DFT results

tetragonal (P4mm) PbTiO<sub>3</sub>(001) sandwiched between RuO<sub>2</sub>-terminated SrRuO<sub>3</sub>(001) electrodes under short-circuit conditions, 17 cation planes thick, ending in PbO, cubic perovskite SrRuO3 strained to fit the film, abrupt single-domain model, with La in place of all the outermost cations at its top interface, polarized away from the top interface, reached by spontaneous reversal from the opposite polarity by TASK on r2SCAN+rVV10 geometries (remark: not checked against measurements; sensitive to spin; carriers spilled into the film in r2SCAN+rVV10, so barriers and fields reflect a pinned band edge, not the interface; a band edge is near the Fermi level in r2SCAN+rVV10, so carriers may spill into the film in the reference capacitor) → shift of the top interface's electron barrier from the stoichiometric interface's (with the stoichiometric capacitor polarized the opposite way) 0.83 eV
lone Au adatom on stepped Pt(111) at the B step (triangular microfacet) by RPBE (remark: the program warned about an electronic state) → energy change for attachment to the step from the lower terrace, relative to the terrace site -0.428 eV
ZrCl<sub>4</sub> adsorbed on germanium (100)-(2×1) with one SH and one H on every dimer, the SH groups lined up on the same side of the row, not dissociated, surface concentration 0.78E14 cm-2 by r2SCAN+rVV10 (remark: not checked against measurements) → adsorption energy E<sub>ads</sub> (negative = exothermic) -0.95 eV
initially clean Cu(111) with 9.1 Cl atoms added per nm², recoil ejection of CuCl from the surface, outward-normal kick to the whole CuCl group incl. shared ligands, 9 Cu-Cu, 2 Cu-Cl and 2 Cl-Cu bonds to the surface, Cu 1.60 Å below the highest atom, 0.66 nm² cell, 0 K, single trajectory at 5.297 eV recoil by r2SCAN molecular dynamics → normal translational energy of CuCl at t = 16.43 fs 4.68 eV, normal translational energy of CuCl at t = 33.85 fs 3.70 eV, normal translational energy of CuCl at t = 54.49 fs 3.16 eV, normal translational energy of CuCl at t = 76.49 fs 2.85 eV, normal translational energy of CuCl at t = 97.16 fs 2.46 eV, normal translational energy of CuCl at t = 120.81 fs 1.97 eV
orthorhombic Ni<sub>2</sub>Si [Pnma, No. 62], Cu-on-Si substitution, Δμ<sub>i</sub> ≤ 0 and vacancy E<sub>f</sub> ≥ 0 as the only bounds on the rich limits, no limits from other compounds by PBEsol on r2SCAN geometries (remark: not checked against measurements) → solution energy of Cu under Ni-rich conditions, relative to bulk Cu -0.31 eV, solution energy of Cu under Si-rich conditions, relative to bulk Cu 1.56 eV
transition state in the aqueous cleavage of the Ge-Si bond of Ge(SiH3)(OH)2-SiH3 (a cluster model of SiGe) by HF, no further explicit waters, etchant at 1 mol/L, direct path with no adduct; at this point: Ge-F forms, Ge-Si breaks and H transfer by ωB97M-V/SMD//B3LYP-D4 → Ge-Si WBO (bond to leaving group) 0.36, partial charge on the central Ge from IAO population analysis 1.13 e, partial charge on the leaving silicon from intrinsic atomic orbital analysis 0.51 e, Wiberg index of the developing Ge···F bond 0.14
ZrSiO<sub>4</sub> glass, one H2O molecule, at one cell's bottleneck, in a ring of 1 Zr, 6 Si and 7 O atoms, centred 1.88 Å from the nearest atom of the undisturbed glass, closest contact H to O 1.92 Å, at the transition state by r2SCAN+rVV10 (remark: a learned potential made the glass; for the intact gas, which may also react with the glass; a lower path may be missing) → molecular Bader charge 0.00 e, largest bond distance within the molecule 0.981 Å, Δr<sub>max</sub> of the host atoms 0.81 Å, E<sub>strain</sub> (glass) 0.88 eV
α-AlF<sub>3</sub>, Ar interstitial defect by DFT (r2SCAN) → Bader charge of the Ar atom in charge state +1 0.36 e, Bader charge of the Ar atom in charge state 0 0.01 e